First-principles data

We ran r2SCAN on P substituting for N (P_N) in β-silicon nitride (6h N site, neutral, P relaxed off the site) and found that its closest P···Si contact distance among Si atoms adjacent to P or to its site before relaxation is 2.08 angstrom, its radial force constant for the shortest P–Si contact (counting Si atoms neighbouring P or its unrelaxed site) is 17.7 eV/Å², its interatomic distance from P to each of its 2nd to 3rd nearest Si among the neighbours of P and of its original site is 2.10 angstrom and its longitudinal force constant between P and each of the 2nd to 3rd nearest Si atoms neighboring it or its starting site is 16.8 eV/Å².

We ran r2SCAN+rVV10//rev-vdW-DF2 on the step in which adsorbed AlH(CH3)2 and adsorbed TiI4 react to give adsorbed AlH(CH3)2I and adsorbed TiI3 on Al-terminated Al3Ti(110) (remark: this method puts whole depositions too far uphill; may include the slab's own magnetism; a bond is so stretched that an adsorbate may be little more than its pieces) and found that its reaction energy relative to isolated adsorbed species, without coadsorbate interactions is 0.01 eV.

When the rearrangement of the cyclic adsorbate CCCHCHCH to adsorbed CHCHCHCC on the silicon-terminated (011) facet of PtSi in the b < a < c setting is calculated with rev-vdW-DF2 (remark: this method missed its lab check), the E_a from the adsorbed reactant is 2.47 eV.

When an O atom (bonded to 2 Ga and 1 Zn; 3.07 Å from the defect) at an O vacancy holding one H (charge +1; as H on metal; the missing O was bonded to 3 Ga; nearest metals Ga at 2.0 Å, Ga at 2.4 Å, Ga at 2.5 Å, Ga at 3.1 Å and Zn at 3.5 Å) in non-crystalline Ga-Zn oxide of metal composition Ga:Zn = 5:1 is calculated with LAK on r2SCAN geometries (remark: such values missed their lab check; a learned potential made the glass), the nuclear quadrupole coupling constant C_Q of ¹⁷O is 5.24 MHz.

We ran r2SCAN+rVV10 with spin–orbit coupling on the Au adatom at the S surface of suspended single-layer Janus 2H-WSSe (remark: such values missed their lab check) and found that its (1+/0) CTL above the VBM is 0.14 eV, its (1+/0) CTL below the CBM is 1.44 eV, its ε(+1/0) − E_vac is -5.29 eV, its (0/1-) CTL above the VBM is 1.67 eV, its (0/1-) CTL below the CBM is -0.09 eV and its ε(0/-1) − E_vac is -3.75 eV.

We ran transition-state theory on rev-vdW-DF2//r2SCAN+rVV10 on the reaction Hf(NMe2)4 → Hf(NMe2)3* + NMe2* (Hf(NMe2)4 = tetrakis(dimethylamido)hafnium) on clean Mo(110) (1.12 nm² cell, gas at 10 Pa) (remark: this method missed its lab check on sticking probabilities; a higher saddle may lie on the way; the product can fall back, so it assumes a further step that takes 1 s; with estimated vibrations) and found that its log₁₀ of the net reaction rate per surface site (s⁻¹) at 150 °C, side reactions ignored is 2.9, its log₁₀ of the net reaction rate per surface site (s⁻¹) at 250 °C, side reactions ignored is 2.4, its log₁₀ of the net reaction rate per surface site (s⁻¹) at 350 °C, side reactions ignored is 2.0 and its log₁₀ of the net reaction rate per surface site (s⁻¹) at 450 °C, side reactions ignored is 1.8.

We ran ωB97M-V//ωB97X-D3(BJ) on the formation of SiHI2 and H2 from SiH2I2 and a free H atom via gas-phase abstraction (remark: this method missed its lab check on activation energies) and found that its enthalpic barrier at 298 K from infinitely separated reactants along the doublet reaction path is 10.1 kJ/mol.

We ran transition-state theory on r2SCAN+rVV10 on the reaction OctPO3H2 → C8H18O3P* + H* (by O-H scission, opening one of the surface's Si-O bonds; OctPO3H2 = octylphosphonic acid) on model SiOCH: methylated a-SiO2, 2.8 Si-CH3 nm⁻², 1.4 OH nm⁻² (2.90 nm² cell, gas at 10 Pa) (remark: this method missed its lab check on sticking probabilities; one patch of a glass that a learned potential made; the product can fall back, so it assumes a further step that takes 1 s; the slab may have a lower form; with estimated vibrations) and found that its log₁₀ of the net reaction rate per surface site (s⁻¹) at 150 °C, side reactions ignored is -15.6, its log₁₀ of the net reaction rate per surface site (s⁻¹) at 250 °C, side reactions ignored is -15.9, its log₁₀ of the net reaction rate per surface site (s⁻¹) at 350 °C, side reactions ignored is -16.2 and its log₁₀ of the net reaction rate per surface site (s⁻¹) at 450 °C, side reactions ignored is -16.5.

When the elementary step cyclo[CH2CH2CH2CH2CHCH]* → cyclo[CH2CH2CH2CHCHCH]* + H* on the Ru(10-15) surface is calculated with rev-vdW-DF2, the C-H separation at the saddle point for the dissociating bond is 1.44 angstrom, the modulus of the imaginary harmonic frequency of the transition structure on a rigid slab is 714 cm^-1, the net adsorbate charge at the transition state from Bader analysis is -0.22 e and the zero-point energy correction to the forward activation energy is -0.10 eV.

When YAgPb (space group P-62m) (r2SCAN structure) is calculated with r2SCAN with spin–orbit coupling + Boltzmann transport with a constant relaxation time (remark: the same calculation in r2SCAN missed its lab check on Hall coefficients for a constant mean free path; so anisotropic that a polycrystal's value can lie far from the mean), the weak-field ordinary Hall coefficient at 295 K with the magnetic field along the a axis is -20.9 ×10⁻¹⁰ m³/C, the low-field ordinary Hall coeff. (295 K, B ∥ c, n-type negative) is 108 ×10⁻¹⁰ m³/C and the orientation-averaged normal Hall coefficient at 295 K (low field, negative for n-type conduction) is 22.2 ×10⁻¹⁰ m³/C.

We ran ωB97M-V//ωB97X-D3(BJ) on the gas-phase dissociation Ir(C5Me5)⁺ → Ir⁺ + C5Me5 (remark: not checked against measurements; a ground state's spin is unsure) and found that its dissociation energy at 0 K is 6.18 eV.

We ran binary-encounter-Bethe (BEB) theory on Hartree-Fock orbitals with an ωB97M-V threshold on gaseous GeCl2(py) (name: dichloro(pyridine)germanium) (remark: not checked against measurements) and found that its total cross section for ionization by electron impact at 70 eV is 21.3 Å², its total cross section for ionization by electron impact at 100 eV is 20.5 Å², its total cross section for ionization by electron impact at 200 eV is 16.0 Å², its total cross section for ionization by electron impact at 500 eV is 9.27 Å² and its total cross section for ionization by electron impact at 1000 eV is 5.59 Å².

When gaseous MoCl3(OtBu)⁻ (quartet, anion of: (tert-butoxo)trichloromolybdenum) is calculated with ωB97X-D3(BJ), the zero-point energy correction is 3.519 eV.

We ran r2SCAN+rVV10 on tetragonal (P42/nmc) ZrO2 with Bi on 6.25% of the cation sites and compensating vacancies on 1.56% of the O sites (stress-free, one quasi-random Zr30Bi2O63 cell) and found that its effective coordination number of bismuth is 5.9, its average bond length l_av of Bi is 2.298 angstrom, its effective coordination number of zirconium is 6.5, its average bond length l_av of Zr is 2.150 angstrom, its effective coordination number of oxygen is 3.3 and its average bond length l_av of O is 2.157 angstrom.

We ran r2SCAN-D4//ωB97X-D3(BJ) on the reactant complex of the gas-phase reaction Hf(CH3O)3Cp + Si(OH)(NH2)3 → Hf(OSi(NH2)3)(CH3O)3 + CpH (singlet; second reactant: a molecular model of a silanol on nitride; surface modeled: silicon nitride) (remark: not checked against measurements) and found that its ΔH_298 with respect to the isolated reactants is -61.9 kJ/mol.

When the band of the Si-O stretch of OH bonded to Si (mixed with the motion of the slab's own bonds; the lower in wavenumber of 2 such; 11 modes per cell) on (0001) face of 4H-SiC with each surface silicon capped by a single OH group (1.0 nm² cell) is calculated with PBEsol (remark: an idealized termination), the harmonic vibrational frequency (intensity-weighted average) is 833 cm^-1.

When one Rh atom on ideal, vacancy-free freestanding monolayer graphene is calculated with HSE06+rVV10 on r2SCAN+rVV10 geometries (remark: not checked against measurements; assumes that the spin changes freely), the ΔE‡ for passage through the sheet, relative to the landing site is 9.33 eV.

When atomic H adsorbed on diamond(111), with one H on each top C atom (coverage 1.14 per nm²) is calculated with HSE06-D3//r2SCAN+rVV10 (remark: not checked against measurements), the ΔE_ads (negative means binding) is 0.01 eV and the adsorption energy referenced to half a gas-phase H2 molecule is 2.28 eV.

We ran r2SCAN+rVV10 with HSE06 band edges on P substituting for Al (P_Al) in zinc-blende aluminum antimonide (in the growth that favours it most, with chemical potentials relative to the elements of -0.98 eV for P and -0.48 eV for Al) (remark: not checked against measurements) and found that its ΔH_f (E_F = E_VBM + E_g/2) is 2.72 eV.

When a surface O atom (bonded to 5 Mg, and to Ga of the adsorbate; 0.2 Å above the adsorbate-free surface's top heavy atom) beside intact adsorbed GaMe3 on pristine MgO(100) (coverage 0.71 per nm²) is calculated with HSE06 ΔSCF on r2SCAN+rVV10 geometries (remark: its lab check passed, but had no case like this), the O 1s BE (vs. E_vac of the adsorbate-free surface, one-point calibration to experiment) is 534.30 eV and the E_B(O 1s) − E_B(substrate O 1s) is 0.60 eV.

When the splitting of adsorbed Ta(NH2)F3 into adsorbed Ta(NH)F3 and one hydrogen adatom on the nitrogen-terminated (10-11) plane of epsilon-phase TaN is calculated with optB88-vdW//rev-vdW-DF2 (remark: this method puts whole depositions too far uphill), the reaction energy relative to isolated adsorbed species, without coadsorbate interactions is -1.12 eV.

We ran HSE06 on r2SCAN+rVV10 geometries on the 180° domain wall parallel to (21-30) in GaN (wurtzite, P6_3mc) (an IDB* with a kink every 2½ cells, whose step moves those kinks) (remark: not checked against measurements; small changes of the gap are unreliable) and found that its calculated electronic band gap (of a single domain, on the supercell's k-mesh) is 3.22 eV, its calculated electronic band gap (with the walls, on the supercell's k-mesh) is 3.23 eV, its valence band maximum referenced to the monodomain VBM is 0.02 eV and its conduction band edge relative to a single domain's is 0.03 eV.

We ran r2SCAN+rVV10//rev-vdW-DF2 on CH3OH* → CH3* + OH* on Si-terminated tetragonal MoSi2(112) (remark: the same calculation in rev-vdW-DF2 missed its lab check) and found that its E_a from the adsorbed reactant is 0.86 eV and its transition-state energy referenced to the vapour-phase reactant is 0.03 eV.

When the third intermediate in the aqueous cleavage of the Si-Si bond of SiF3-SiH3 (a cluster model of silicon) by OH⁻ (3 further explicit waters, etchant at 1 mol/L, associative path; at this point: with the bond broken and a new group on the center) is calculated with B3LYP-D4/C-PCM, the silicon–silicon separation along the bond to the leaving group is 4.250 angstrom, the Si–O bond distance (new bond) is 1.576 angstrom and the new bond–leaving group bond angle is 83 deg.

We ran LC-ωPBE-D3(BJ)/SMD//B3LYP-D4 on hydrolytic Si–N scission mediated by aqueous H2SO4 in a Si(NH2)3-NHSiH3 cluster representing silicon nitride (3 further explicit waters, etchant at 1 mol/L, its parts already together, associative path) (remark: this method missed its lab check) and found that its TS4 Gibbs free energy w.r.t. reactants at infinite separation (Si–O bond making, 25 °C) is -73.1 kJ/mol, its relative Gibbs energy of intermediate 4 (adduct, 25 °C, separated reactants taken as zero) is -111.9 kJ/mol, its ΔG of the fifth intermediate (adduct) vs. separated reactants at 25 °C is -122.1 kJ/mol, its ΔG(INT6) vs. separated reactants (adduct, 25 °C) is -148.3 kJ/mol, its Gibbs energy of the seventh transition state relative to the separated reactants (Si-N breaks, 25 °C) is -109.8 kJ/mol and its ΔG_PC relative to isolated reactants (T = 25 °C) is -135.9 kJ/mol.

We ran CCSD(T)//PBE0-D3(BJ) on the gas-phase reaction [BH2I]2 → 2 BH2I (remark: not checked against measurements) and found that its enthalpy change of dissociation at 298 K is 101.0 kJ/mol.

When the reaction C6H6 → C6H5* + H* (by C-H scission, with the H going to the surface's N) on pristine TiN(100) (1.16 nm² cell) is calculated with rev-vdW-DF2//r2SCAN+rVV10 (remark: r2SCAN+rVV10 missed its lab check on barriers; its electronic state is in doubt), the activation barrier relative to the adsorbed state is 1.54 eV and the transition-state energy referenced to the reactants at infinite separation is 0.90 eV.

When an As monovacancy (V_As) in zinc-blende gallium arsenide (charge +2, spin 1/2, about C3v symmetry, nucleus: Ga with 3 As at 2.41 to 2.42 Å, with the most spin, mean of 3 alike) is calculated with PBEsol on HSE06 geometries (remark: this charge is never the stable one; the isotropic part lacks core polarization), the ⁶⁹Ga isotropic hyperfine coupling is 80.5 MHz and the b(⁶⁹Ga) (axial hf term, A∥ = a + 2b) is 30.9 MHz.

We ran HISS on a gallium dangling bond back-bonded to three nitrogen atoms near the interface of Si3N4 on polar Al0.25Ga0.75N faces (0.6 Å into the Al0.25Ga0.75N from interface 1, the metal face, (0001), of Al0.25Ga0.75N against Si3N4) (remark: one site in one model; shallow levels aren't counted; the defect moves or rebonds away from this site) and found that its equilibrium charge state with E_F = E_VBM of Al0.25Ga0.75N is 1 e and its favored charge state under n-type-limit conditions, E_F = E_C of Al0.25Ga0.75N is -1 e.

When the reaction In(Me2amd)3* + 3 H* (on O) → In vacancy holding 3 H + In(Me2amd)3(g) (Me2amd = N,N'-dimethylacetamidinate) at a top In atom (originally bonded to 5 O) on bare bixbyite In2O3(111) surface (1.78 nm² cell) is calculated with rev-vdW-DF2//r2SCAN+rVV10 (remark: not checked against measurements; a state may be metastable), the desorption energy of the volatile etch product is 2.61 eV.

When Mo-site-doped 2H-MoS2 (P63/mmc) with an atomic ratio Nb/(Mo + Nb) of 4.17% (7.7×10²⁰ cm⁻³) (bulk layered crystal, periodic array of neutral dopants, at the undoped r2SCAN+rVV10 lattice, no spin-orbit coupling) is calculated with HSE06 on r2SCAN+rVV10 geometries (remark: not checked against measurements), the number of free holes per dopant atom is 1 and the calculated band gap E_g of the undoped host is 1.489 eV.

We ran r2SCAN+rVV10 on wurtzite ZnO with 25% Be on the cation sublattice (stress-free, one quasi-random Zn36Be12O48 cell) (remark: not checked against measurements) and found that its a-axis lattice constant is 3.089 angstrom and its cell parameter c is 4.976 angstrom.